r2SCAN gives CuAgO₃ [No. 3] (superlattice period 2 + 2) a computed band gap of 0.37 eV.